Calculated properties

| Formula | Symmetry | System | Theory | Result |
|---|---|---|---|---|
| SnZrSi2O8 | I-4 | superlattice with a 1 + 1 repeat | rigid-ion Morse (force field) | G_Hill 112.9 GPa; Hill-averaged Young's modulus 291.6 GPa; maximum zone-centre vibrational frequency of the computational cell 914.6 cm^-1; ν_VRH 0.291; isotropic aggregate V_P 8.367 km/s; polycrystalline transverse sound velocity 4.543 km/s |
| ordered Mn2FeAl0.5Ga0.5 | Pmmm | superlattice with a 1 + 1 repeat | r2SCAN+SOC | calculated energy gap 0.0 eV |
| ordered LaGe0.25Si0.75 | Pmm2 | - | HSE06 | DOS within ~0.4 eV of E_F 0.634 states/eV per atom |
| GdInAl2 | P4/mmm | - | PBEsol | B_0 72 GPa |